Calculated properties

| Formula | Space group | Case | Functional | Computed minimum direct band gap [eV] |
|---|---|---|---|---|
| Mg₂CdZn₃Te₆ | P3m1, No. 156 | +1.6% biaxial strain in the (0001) plane | ωB97X | 6.034 |